Calculated properties

We ran PW6B95-D3(BJ)//ωB97X-D3(BJ) on the gas-phase oxidative addition RhCl(CO) + PH3 → RhH(PH2)Cl(CO) (remark: the same calculation in ωB97M-V missed its lab check on activation energies) and found that its activation enthalpy at 298 K relative to the separated reactants on the triplet surface is 1.9 kJ mol⁻¹.
We ran PW6B95-D3(BJ)//ωB97X-D3(BJ) on the gas-phase protolysis Sn(CH3)4 + CH3SH → Sn(CH3S)(CH3)3 + CH4 (remark: the same calculation in ωB97M-V missed its lab check on activation energies) and found that its enthalpy of activation at 298 K (singlet pathway, from separated reactants) is 150.7 kJ mol⁻¹.
We ran PBE0-D3(BJ)//ωB97X-D3(BJ) on the gas-phase abstraction Ga(C2H5)3 + O → Ga(CH3CH)(C2H5)2 + OH (remark: the same calculation in ωB97M-V missed its lab check on activation energies; the saddle lies below the separated products) and found that its activation enthalpy at 298 K relative to the separated reactants on the triplet surface is -110.2 kJ mol⁻¹.
We ran ωB97M-V//ωB97X-D3(BJ) on the homogeneous gas-phase protolytic reaction between BCl<sub>3</sub> and CH<sub>3</sub>C(O)OH producing BCl<sub>2</sub>OC(CH<sub>3</sub>)(O) and HCl (remark: this method missed its lab check on activation energies; the saddle lies below the separated products) and found that its enthalpy of activation at 298 K (singlet pathway, from separated reactants) is -20.0 kJ mol⁻¹.
When the gas-phase ligand exchange Sn(CH3)2Cl2 + Al(CH3)3 → Sn(CH3)3Cl + Al(CH3)2Cl is calculated with PW6B95-D3(BJ)//ωB97X-D3(BJ) (remark: not checked against measurements), the enthalpy of activation at 298 K (singlet pathway, from separated reactants) is -3.6 kJ mol⁻¹.
When the gas-phase ligand exchange GaF3 + GeH4 → GaHF2 + GeH3F is calculated with r2SCAN-D4//ωB97X-D3(BJ) (remark: not checked against measurements), the enthalpy of activation at 298 K (singlet pathway, from separated reactants) is 15.4 kJ mol⁻¹.
We ran ωB97M-V//ωB97X-D3(BJ) on the reaction CoCl<sub>2</sub>(g) + SiHCl<sub>3</sub>(g) → Co(SiCl<sub>3</sub>)Cl(g) + HCl(g) (remark: not checked against measurements; the saddle lies below the separated products) and found that its 298 K activation enthalpy along the spin-quartet route from the free reactants is 131.8 kJ mol⁻¹.
When the gas-phase protolysis Al(CH3)3 + PH3 → Al(CH3)2(PH2) + CH4 is calculated with ωB97M-V//ωB97X-D3(BJ) (remark: this method missed its lab check on activation energies), the enthalpy of activation at 298 K (singlet pathway, from separated reactants) is 91.1 kJ mol⁻¹.
When the gas-phase abstraction Cu(P(CH3)3)(acac) + OH → Cu(P(CH2)(CH3)2)(acac) + H2O (acac: acetylacetonate) is calculated with PW6B95-D3(BJ)//ωB97X-D3(BJ) (remark: the same calculation in ωB97M-V missed its lab check on activation energies), the activation enthalpy at 298 K relative to the separated reactants on the doublet surface is -77.4 kJ mol⁻¹.
We ran PBE0-D3(BJ)//ωB97X-D3(BJ) (ωB97X-V for some structures) on the homogeneous gas-phase protolytic reaction between W(NH<sub>2</sub>)F<sub>5</sub> and NH<sub>3</sub> producing W(NH<sub>2</sub>)<sub>2</sub>F<sub>4</sub> and HF (remark: the same calculation in ωB97M-V missed its lab check on activation energies) and found that its enthalpy of activation at 298 K (singlet pathway, from separated reactants) is 54.0 kJ mol⁻¹.
When the exchange reaction Pt(CH<sub>3</sub>)F<sub>5</sub>(g) + Al(CH<sub>3</sub>)<sub>3</sub>(g) → Pt(CH<sub>3</sub>)<sub>2</sub>F<sub>4</sub>(g) + Al(CH<sub>3</sub>)<sub>2</sub>F(g) is calculated with PBE0-D3(BJ)//ωB97X-D3(BJ) (remark: not checked against measurements; a species has a lower, rearranged form; a lower saddle may exist; strong spin-orbit coupling is left out; a species is a high-lying triplet, not what would really form), the activation enthalpy at 298 K relative to the separated reactants on the triplet surface is -300.1 kJ mol⁻¹.
When Ir(cod)Cp(g) + HCOOH(g) → Ir(HCOO)(cod)(g) + CpH(g) (cod: 1,5-cyclooctadiene) is calculated with PW6B95-D3(BJ)//ωB97X-D3(BJ) (remark: the same calculation in ωB97M-V missed its lab check on activation energies; part of the path wasn't followed, so the barrier may be higher), the enthalpy of activation at 298 K (singlet pathway, from separated reactants) is 101.9 kJ mol⁻¹.
We ran ωB97M-V//ωB97X-D3(BJ) on the exchange reaction RhF<sub>6</sub>(g) + BCl<sub>3</sub>(g) → RhClF<sub>5</sub>(g) + BCl<sub>2</sub>F(g) (remark: not checked against measurements) and found that its 298 K activation enthalpy along the spin-quartet route from the free reactants is -78.6 kJ mol⁻¹.
When the exchange reaction TaCl<sub>5</sub>(g) + GeH<sub>4</sub>(g) → TaHCl<sub>4</sub>(g) + GeH<sub>3</sub>Cl(g) is calculated with PW6B95-D3(BJ)//ωB97X-D3(BJ) (remark: not checked against measurements), the enthalpy of activation at 298 K (singlet pathway, from separated reactants) is 83.0 kJ mol⁻¹.
We ran PW6B95-D3(BJ)//ωB97X-D3(BJ) on the gas-phase reaction Cu(Me-amd) + O → Cu(CH<sub>3</sub>NC(CH<sub>3</sub>)NCH<sub>2</sub>) + OH (Me-amd: N,N'-dimethylacetamidinate) (remark: the same calculation in ωB97M-V missed its lab check on activation energies; the saddle lies below the separated products) and found that its activation enthalpy at 298 K relative to the separated reactants on the triplet surface is -173.5 kJ mol⁻¹.
We ran PW6B95-D3(BJ)//ωB97X-D3(BJ) on the homogeneous gas-phase protolytic reaction between Ti(CH<sub>3</sub>O)Br<sub>3</sub> and CH<sub>3</sub>OH producing Ti(CH<sub>3</sub>O)<sub>2</sub>Br<sub>2</sub> and HBr (remark: the same calculation in ωB97M-V missed its lab check on activation energies) and found that its enthalpy of activation at 298 K (singlet pathway, from separated reactants) is 18.7 kJ mol⁻¹.